Computed values

* conversion of surface-bound cyclo[C(CHC)CHCCHCHCH] to cyclo[C(CHC)CCCHCHCH] by O adatoms, with OH* as co-product, on Ru(0001): harmonic transition-state theory on optB88-vdW//rev-vdW-DF2 (remark: the same calculation in rev-vdW-DF2 missed its lab check on barriers; a much lower path may exist) log10 of the forward rate constant in s⁻¹ at 200 °C, per site at unit coverages -6.9, log10 of the forward rate constant in s⁻¹ at 300 °C, per site at unit coverages -3.2, log10 of the forward rate constant in s⁻¹ at 400 °C, per site at unit coverages -0.6, log10 kb (s⁻¹ per site, unit coverages) at 300 °C 2.8
* gaseous IrBr(CO)⁻, doublet, anion of: bromo(carbonyl)iridium: ωB97X-D3(BJ) Hirshfeld atomic charge of Ir -0.24 e, Hirshfeld atomic charge of Br -0.46 e, net Hirshfeld charge on coordinated CO -0.31 e, net Hirshfeld spin population at the Ir site 1.05, net Hirshfeld spin population at the Br site 0.01, integrated spin density on the CO ligand (Hirshfeld partitioning) -0.06